First-principles data

| crystal | symmetry | system | functional | remark | result |
|---|---|---|---|---|---|
| Mo(HCl)(NH2)Cl3 on β-Mo2N(001) with both Mo and N atoms in the terminating layer | - | - | rev-vdW-DF2 | - | shortest bond between an Mo atom of the adsorbate and an Mo atom of the surface 2.85 Å; shortest adsorbate-to-substrate Cl–Mo bond distance 2.47 Å; shortest adsorbate-to-substrate N–Mo bond distance 2.13 Å; max. Mo-Cl bond length (adsorbate) 2.75 Å; intra-adsorbate Cl–H bond length 1.30 Å; intra-adsorbate Mo–N bond length 2.09 Å |
| substitutional Ni at the Co site 4.3 Å below the Co/Si-terminated CoSi(100) surface | - | - | RPBE on rescaled rev-vdW-DF2 geometries | the same calculation in rev-vdW-DF2 missed its lab check on pure metals; the clean slab may be magnetic | substitution energy (Ni taken from ferromagnetic solid Ni, Co returned to ferromagnetic solid Co) 0.06 eV |
| pentatitanium trisilicide | #193 | native Si interstitial (Si(i)) | r²SCAN | not checked against measurements; a lower path may exist; uses lower magnetic states in which it wasn't relaxed | activation volume of migration in the basal plane 4.8 Å3; Vineyard attempt frequency in the basal plane 280 THz; modulus of the saddle-point imaginary phonon frequency for migration perpendicular to the c axis 1.1 THz |
| HNEt2 adsorbed on bare Rh(111) | - | coverage 1.01 per nm², intact | vdW-DF2 | the same calculation in r2SCAN+rVV10 missed its lab check | adsorption energy (negative if bound) -1.06 eV |
| amorphous InGaZnO4 of low density (4.75 g/cm³) | - | metal atom (of those within 4 Å) whose 1s level changes most at an O vacancy (charge +2) | r2SCAN ΔSCF | not checked against measurements; a learned potential made the glass; some sites include a lasting rearrangement of the glass | 1-sigma scatter of the Ga 2p core-electron binding energy shift (ΔCEBE) across 8 sites where the atom concerned is gallium 0.52 eV; 1-sigma scatter of the Zn 2p core-electron binding energy shift (ΔCEBE) across 10 sites where the atom concerned is zinc 0.52 eV |
| hydroxylated wurtzite ZnO(0001), with 5.6 bridging OH per nm², after adsorbing 7.4 HF per nm² | - | removal of one surface atom as ZnF2(g), 1.08 nm² cell | RPBE//r2SCAN+rVV10 | not checked against measurements; a rebuilt layer, which a real surface needn't reach; an upper bound; the polar slab has an unscreened field | ΔE_rem (minimum over sites found, any ligands supplied by the surface) 1.83 eV |
| bare monoclinic ZrO2(-111) | - | ordered monolayer of the phosphonic acid C8H19O3P (R-PO(OH)2 → RPO3H* + H*, R = octyl, H* on a surface anion), 4.51 molecules per nm², 2 per cell | optB88-vdW on rev-vdW-DF2 geometries | this kind of calculation missed its lab check; such changes were mostly too negative; a proton has passed between the heads, so the equation gives their average form | ΔΦ (vacuum level shift, no band bending) -1.17 eV |
| HCHO/C54-TiSi2(001) adsorption system with a bare substrate | - | coverage 0.64 × 10¹⁴ cm⁻², molecular state | rev-vdW-DF2 | the thin slab distorts; the surface is metastable, as it has a lower form | shortest O(adsorbate)-Ti(surface) bond length 2.21 Å |
| 4H-SiC | P63mc | 4H polytype, hexagonal (h) Si site | HSE | - | Si-C bond length (4 nearest C atoms) 1.88 Å; k_stretch(Si–C) for the 4 nearest C atoms 10.5 eV/Å² |
| clean germanium (001) surface with a 2×1 reconstruction | - | reaction PH3(g) → PH2* + H* (dissociative adsorption; PH2 goes to the Ge atom and H to the P atom) at the two atoms of one dimer (bare Ge and bare P), surface supercell of 2.56 nm² | transition-state theory on RPBE//r2SCAN+rVV10 | r2SCAN+rVV10 missed its lab check on barriers; the adsorbed state is at another site | log10 of the rate coefficient in s⁻¹ for crossing the barrier out of the adsorbed state at 300 °C 4.6; log10 of the rate coefficient in s⁻¹ for crossing the barrier out of the adsorbed state at 400 °C 5.8; log10 of the rate coefficient in s⁻¹ for crossing the barrier out of the adsorbed state at 500 °C 6.6 |
| Ti(NH2)I2 on the N/Ti-terminated (100) surface of TiN | - | - | rev-vdW-DF2 | - | Bader net charge Q_ads -0.21 e; ΔWF on adsorption, 1.07 nm² per adsorbate 0.56 eV; highest harmonic wavenumber of the adsorbate 3430 1/cm |
| one W atom on freestanding single-layer graphene hosting a DV(555-777) defect | - | - | HSE06+rVV10 on r2SCAN+rVV10 geometries | the same calculation in r2SCAN+rVV10 missed its lab check | E_sheet + E_free atom − E_sheet+atom at the most stable site 3.02 eV; energy at the penetration transition state, referenced to the free atom -0.35 eV; energy of the most strongly bound site measured from the adatom state on the pristine sheet -2.47 eV; energy of the penetration transition state referenced to the adatom on the pristine sheet 0.20 eV |